Simulation summary

ordered Hf0.5Zr0.5O2 [Pc, no. 7], complex of a substitutional F impurity at the O site and a substitutional Y impurity at the Hf site (F_O–Y_Hf), polar orthorhombic phase, alternating Hf/Zr (001) layers, charge state 0, O site coordinated by 2 Hf (2.04–2.13 Å) and 1 Zr (2.17 Å) / r2SCAN / Bader charge of Hf (one atom 3.0 Å from the defect's centre): 2.66 e / Bader charge of O (mean over 2 atoms 3.1 Å from the defect's centre): -1.33 e / Bader charge of O (mean over 2 atoms 3.3 Å from the defect's centre): -1.35 e / Bader charge of O (one atom 3.4 Å from the defect's centre): -1.32 e / Bader charge of O (one atom 3.5 Å from the defect's centre): -1.34 e / Bader charge of O (one atom 4.8 Å from the defect's centre): -1.34 e
hydroxylated monoclinic HfO2(-111) surface (2.3 terminal OH/nm², 2.3 bridging OH/nm²), surface Hf atom (bonded to 7 O and H; 2.0 Å below the adsorbate-free surface's top heavy atom) beside intact adsorbed SiH3(NMe2), adsorbate coverage of 0.76 per nm² / r2SCAN on r2SCAN+rVV10 geometries / Bader charge of Hf (ground state): 2.61 e / Bader charge of Hf (with the core hole, counting its charge): 2.73 e
TaN(001)–amorphous HfO2–TaN(001) junction with O added at an areal density of 4.8 nm⁻², Hf atom (bonded to 6 O at 1.98 to 2.28 Å; bonded to the added O; 3.0 Å into the amorphous HfO2 from the electrode's outer plane) at interstitial O (1.9 Å into the amorphous HfO2 from the electrode's outer plane) in a stack / r2SCAN (remark: one small model of the interface; the stack has a lower, rebuilt form; includes a wider rearrangement of the stack) / Bader charge of Hf (ground state): 2.68 e / gain of electrons on the atom with a core hole (in the bands within about 1 eV of the Fermi level): 0.48
rhodium (Rh) [Fm-3m, no. 225], brittle cleavage along a (111) sheet of Hf solutes occupying Rh lattice sites, hafnium sheet concentration 4.0/nm², equivalent to 1 in every 4 primitive planar cells, neutral supercell, split at an interlayer distance of 2.19 Å and then relaxed, Hf on the exposed face / r2SCAN (remark: r2SCAN probably overstates the clean faces' magnetism) / Bader charge of Hf: 1.66 e / shortest Hf-Rh distance: 2.69 Å / height of Hf above the outermost host atom: 0.13 Å
vanadium nitride (VN) [P-6m2, no. 187], substitutional Hf impurity at the vanadium site (Hf_V) / r2SCAN / Bader charge of Hf: 1.96 e / magnetic moment of Hf: 0 μB / relaxation volume: 7.5 Å³ / shortest Hf-N distance: 2.13 Å / shortest Hf-V distance: 2.68 Å
Ta5N6 [P63/mcm, no. 193], interstitial Hf diffusion / r2SCAN / Bader charge of Hf (in the lowest state): 2.33 e / magnetic moment of Hf (in the lowest state): 0 μB / relaxation volume (in the lowest state): 10.8 Å³ / shortest Hf-N distance (in the lowest state): 2.10 Å
α-cristobalite SiO2(101) surface with 2.4 OSi(CH3)3 and 2.4 OH groups per nm², Hf atom (in a molecule with no bond to the surface; bonded to 4 O) of intact adsorbed Hf(OMe)4, adsorbate coverage of 0.61 per nm² / r2SCAN on r2SCAN+rVV10 geometries (remark: one of several forms of this termination) / Bader charge of Hf (ground state): 2.55 e / Bader charge of Hf (with the core hole, counting its charge): 2.70 e / adsorbate's gain of Bader electrons with the core hole (which overstates the charge transfer): 0.09